{"formula": "cluster of 6 Ni atoms on bare CoSi₂(111) ending in Si-Co-Si", "case": "lowest-energy flat-lying configuration", "xc": "r2SCAN+rVV10", "remark": "the flat form isn't level", "shortest Ni-Ni distance in the cluster [angstrom]": 2.32, "closest contact with a surface Si atom [angstrom]": 2.18, "cluster charge by Bader (QTAIM) partitioning [e]": -1.48, "net Hirshfeld spin moment of the cluster [μ_B]": 2.2, "cluster/support interaction energy with the isolated cluster kept at its adsorbed geometry (positive for attraction) [eV]": 20.37}